Computed values

Formula & Space group & Case & Functional & Result & lab value \\
\hline
Mg$_{2}$SiO$_{4}$ (dimagnesium silicate) & P-3m1, #164 & biaxially strained by +1% in the (0001) plane & r²SCAN & length of lattice vector a 5.984 Å; lattice constant c 4.757 Å; mass per unit volume 3.167 g/cm3; mean nearest-neighbour distance 1.772 Å; minimum first-shell distance around Si 1.616 Å; maximum distance from Si to its first-shell neighbors 1.658 Å & unstrained Mg2SiO4 (olivine, Pnma): density 3.21 g/cm³ \\
Hg3Zn2Te5 & I-4m2 & -2.4% uniaxial strain along [001] & r²SCAN & length of lattice vector a 4.552 Å; lattice constant c 31.27 Å; mass per unit volume 7.023 g/cm3; mean nearest-neighbour distance 2.732 Å; minimum first-shell distance around Te 2.673 Å; maximum distance from Te to its first-shell neighbors 2.827 Å & - \\